compound; space group; system; theory; result
Mg₄InPTe₄; Cmc2₁, No. 36; carriers: holes; HSE06 hybrid DFT; "HSE06 hole effective mass along the lightest direction 0.74 m₀; largest eigenvalue of the HSE06 hole effective mass tensor 1.25 m₀; assured valence-band density of states effective mass at the HSE06 level 1.08 m₀; hole Fermi surface complexity factor (HSE06) 1.1; assured hole Fermi surface complexity factor (HSE06) 1.1; HSE06 minimum direct VB1–VB2 splitting near the VBM 0.02 eV"
Li₄Ba₆Mg₂NF₁₇; Cmmm, No. 65; carriers: holes; HSE06 hybrid DFT; "HSE06 hole effective mass along the lightest direction 0.26 m₀; assured valence-band density of states effective mass at the HSE06 level 3.07 m₀; hole Fermi surface complexity factor (HSE06) 12.7; assured hole Fermi surface complexity factor (HSE06) 8.3; HSE06 minimum direct VB1–VB2 splitting near the VBM 0.69 eV"